According to SevenNet-l3i5 (machine-learned potential), Y2HfNiCu2Al3 (space group No. 38) has a modulus of rigidity (Hill average) of 30.35 GPa, a VRH Young's modulus of 82.06 GPa, a polycrystalline Poisson's ratio ν (Hill average) of 0.352, a longitudinal sound speed in the polycrystalline material of 4.535 km s⁻¹, a polycrystalline transverse sound velocity of 2.168 km s⁻¹ and a θD from the mean sound velocity of 278.0 K.
At the GGA-PBEsol level, V5MoSi2 (space group P-4m2) shows a modulus of rigidity (Hill average) of 100.8 GPa, a VRH Young's modulus of 262.3 GPa, an elastic constant C11 of 355.0 GPa, an elastic constant C12 of 152.6 GPa, an elastic constant C13 of 149.0 GPa and an elastic constant C33 of 364.3 GPa.
According to PET-OMAD-S (machine-learned potential), ordered CdS0.2Te0.8 (space group No. 119) has a modulus of rigidity (Hill average) of 14.84 GPa, a VRH Young's modulus of 39.96 GPa, an elastic constant C11 of 68.13 GPa, an elastic constant C12 of 25.29 GPa, an elastic constant C13 of 37.22 GPa and an elastic constant C33 of 54.95 GPa.
At the MACE-MPA-0 (machine-learned potential) level, Ni5AgSn2 (space group No. 38) shows a modulus of rigidity (Hill average) of 48.66 GPa, a VRH Young's modulus of 130.9 GPa, a polycrystalline Poisson's ratio ν (Hill average) of 0.345, a longitudinal sound speed in the polycrystalline material of 4.633 km s⁻¹, a polycrystalline transverse sound velocity of 2.256 km s⁻¹ and a θD from the mean sound velocity of 314.1 K.
At the PET-OMat-S (machine-learned potential) level, CuAgGa4As2Te4 (space group No. 21) shows a modulus of rigidity (Hill average) of 23.60 GPa, a VRH Young's modulus of 60.84 GPa, a highest Γ-point phonon frequency of the simulation cell of 232.8 1/cm, a formation energy referenced to the I-4m2 phases of CuGa2AsTe2 and AgGa2AsTe2 of 5.206 meV per atom, a polycrystalline Poisson's ratio ν (Hill average) of 0.289 and a longitudinal sound speed in the polycrystalline material of 3.795 km s⁻¹.
According to MACE-MPA-0 (machine-learned potential), Pb4CdS5 (space group I4) has a modulus of rigidity (Hill average) of 16.47 GPa, a VRH Young's modulus of 43.39 GPa, an elastic constant C11 of 72.90 GPa, an elastic constant C12 of 46.68 GPa, an elastic constant C13 of 15.87 GPa and an elastic constant C33 of 62.41 GPa.
At the PET-MAD-S 1.6 (machine-learned potential) level, CsRb2K3TeS2Se3 (space group P1) shows a modulus of rigidity (Hill average) of 8.25 GPa, a VRH Young's modulus of 21.01 GPa, a highest Γ-point phonon frequency of the simulation cell of 370.2 1/cm, a formation energy referenced to the R3 phases of Rb3K3TeS2Se3 and Cs3K3TeS2Se3 of 1.940 meV per atom, a polycrystalline Poisson's ratio ν (Hill average) of 0.273 and a longitudinal sound speed in the polycrystalline material of 2.923 km s⁻¹.
At the MACE-MPA-0 (machine-learned potential) level, Na3Tl2InO6 (space group No. 12) shows a modulus of rigidity (Hill average) of 38.91 GPa, a VRH Young's modulus of 99.08 GPa, a polycrystalline Poisson's ratio ν (Hill average) of 0.273, a longitudinal sound speed in the polycrystalline material of 4.231 km s⁻¹, a polycrystalline transverse sound velocity of 2.364 km s⁻¹ and a θD from the mean sound velocity of 327.6 K.
According to MACE-MPA-0 (machine-learned potential), YTaN2 (space group No. 194) has a modulus of rigidity (Hill average) of 153.5 GPa, a VRH Young's modulus of 386.6 GPa, an elastic constant C11 of 496.1 GPa, an elastic constant C12 of 187.6 GPa, an elastic constant C13 of 147.5 GPa and an elastic constant C33 of 457.6 GPa.
At the GGA-PBEsol level, Na3LiB2F10 (space group No. 12) shows a modulus of rigidity (Hill average) of 15.20 GPa, a VRH Young's modulus of 38.58 GPa, a highest Γ-point phonon frequency of the simulation cell of 1074 1/cm, a polycrystalline Poisson's ratio ν (Hill average) of 0.269, a longitudinal sound speed in the polycrystalline material of 4.535 km s⁻¹ and a polycrystalline transverse sound velocity of 2.549 km s⁻¹.
At the PET-OMat-S (machine-learned potential) level, InGa4AsP4 (space group No. 160) shows a modulus of rigidity (Hill average) of 40.45 GPa, a VRH Young's modulus of 101.0 GPa, an elastic constant C11 of 125.5 GPa, an elastic constant C12 of 38.75 GPa, an elastic constant C13 of 33.01 GPa and an elastic constant C33 of 142.2 GPa.
According to PET-OMAD-S (machine-learned potential), Ti2WCu (space group No. 123) has a modulus of rigidity (Hill average) of 44.69 GPa, a VRH Young's modulus of 121.9 GPa, an elastic constant C11 of 199.3 GPa, an elastic constant C12 of 154.5 GPa, an elastic constant C13 of 108.1 GPa and an elastic constant C33 of 204.9 GPa.
At the Stillinger-Weber (force field) level, ordered CdSe0.2Te0.8 (space group No. 160) shows a modulus of rigidity (Hill average) of 21.53 GPa, a VRH Young's modulus of 55.63 GPa, an elastic constant C11 of 75.51 GPa, an elastic constant C12 of 30.57 GPa, an elastic constant C13 of 27.70 GPa and an elastic constant C33 of 78.60 GPa.
At the SevenNet-0 (machine-learned potential) level, Ta6CuSn (space group No. 200) shows a modulus of rigidity (Hill average) of 54.20 GPa, a VRH Young's modulus of 149.3 GPa, an elastic constant C11 of 281.2 GPa, an elastic constant C12 of 162.6 GPa, an elastic constant C44 of 51.05 GPa and a polycrystalline Poisson's ratio ν (Hill average) of 0.377.
At the GGA-PBEsol level, Ru3As7P5 (space group P1) shows a modulus of rigidity (Hill average) of 86.82 GPa, a VRH Young's modulus of 214.5 GPa, a highest Γ-point phonon frequency of the simulation cell of 423.6 1/cm, a formation energy referenced to the P-1 phases of RuP4 and RuAs4 of 32.86 meV per atom, a polycrystalline Poisson's ratio ν (Hill average) of 0.235 and a longitudinal sound speed in the polycrystalline material of 6.318 km s⁻¹.
According to SevenNet-l3i5 (machine-learned potential), CaVO2H (space group P4/mmm) (remark: not the ground state; doubtful: it relaxed to a cell whose proportions differ from the given one's by over 8%) has a modulus of rigidity (Hill average) of 38.25 GPa, a VRH Young's modulus of 106.1 GPa, an elastic constant C11 of 243.7 GPa, an elastic constant C12 of 200.8 GPa, an elastic constant C13 of 89.16 GPa and an elastic constant C33 of 209.8 GPa.
At the GGA-PBEsol level, RbKZn2F6 (space group No. 225) shows a modulus of rigidity (Hill average) of 37.35 GPa, a VRH Young's modulus of 96.99 GPa, a highest Γ-point phonon frequency of the simulation cell of 504.3 1/cm, a formation energy referenced to the Pm-3m phases of KZnF3 and RbZnF3 of 1.213 meV per atom, a polycrystalline Poisson's ratio ν (Hill average) of 0.298 and a longitudinal sound speed in the polycrystalline material of 5.362 km s⁻¹.
According to PET-MAD-S 1.6 (machine-learned potential), LaRhPoO6 (space group No. 149) has a modulus of rigidity (Hill average) of 46.24 GPa, a VRH Young's modulus of 123.7 GPa, an elastic constant C11 of 221.5 GPa, an elastic constant C12 of 127.2 GPa, an elastic constant C13 of 91.47 GPa and an elastic constant C33 of 136.5 GPa.
At the GGA-PBEsol level, CaAl2S4 (space group No. 66) shows a modulus of rigidity (Hill average) of 26.40 GPa, a VRH Young's modulus of 66.11 GPa, a polycrystalline Poisson's ratio ν (Hill average) of 0.252, a longitudinal sound speed in the polycrystalline material of 5.659 km s⁻¹ and a polycrystalline transverse sound velocity of 3.257 km s⁻¹.
According to GGA-PBEsol, AgCdInS3 (space group Cm) has a modulus of rigidity (Hill average) of 16.14 GPa, a VRH Young's modulus of 44.54 GPa, a polycrystalline Poisson's ratio ν (Hill average) of 0.380, a longitudinal sound speed in the polycrystalline material of 4.107 km s⁻¹, a polycrystalline transverse sound velocity of 1.808 km s⁻¹ and a θD from the mean sound velocity of 210.1 K.
According to PET-MAD-S 1.6 (machine-learned potential), PbGe2SSe2 (space group No. 164) has a modulus of rigidity (Hill average) of 33.04 GPa, a VRH Young's modulus of 83.03 GPa, an elastic constant C11 of 97.19 GPa, an elastic constant C12 of 28.55 GPa, an elastic constant C13 of 42.93 GPa and an elastic constant C33 of 88.26 GPa.
According to MACE-MPA-0 (machine-learned potential), MnCoIrSn (space group No. 47) has a modulus of rigidity (Hill average) of 62.89 GPa, a VRH Young's modulus of 169.9 GPa, a polycrystalline Poisson's ratio ν (Hill average) of 0.351, a longitudinal sound speed in the polycrystalline material of 4.771 km s⁻¹, a polycrystalline transverse sound velocity of 2.288 km s⁻¹ and a θD from the mean sound velocity of 312.8 K.
According to r²SCAN, B2PAs (space group No. 122) has a modulus of rigidity (Hill average) of 155.4 GPa, a VRH Young's modulus of 350.2 GPa, an elastic constant C11 of 326.3 GPa, an elastic constant C12 of 70.70 GPa and an elastic constant C13 of 72.10 GPa.
At the GGA-PBEsol level, ScInC (space group No. 166) shows a modulus of rigidity (Hill average) of 20.26 GPa, a VRH Young's modulus of 56.21 GPa, an elastic constant C11 of 146.7 GPa, an elastic constant C12 of 39.09 GPa, an elastic constant C13 of 67.38 GPa and an elastic constant C33 of 107.7 GPa.